Computed values

hexagonal Zr2N2Te (P6_3/mmc), +2% (0001) biaxial strain, out-of-plane dimension fixed by HSE06 → softest optical mode frequency at q = 0 (negative if unstable) 64.63 1/cm
NaLaTe2 (R-3m) by PET-MAD-S 1.6 (machine-learned potential) → softest optical mode frequency at q = 0 (negative if unstable) 87.51 1/cm
C40 niobium disilicide (P6_222) by HSE06 → softest optical mode frequency at q = 0 (negative if unstable) 150.0 1/cm
PdIrGe (P63mc) by PET-OMat-S (machine-learned potential) → softest optical mode frequency at q = 0 (negative if unstable) 85.44 1/cm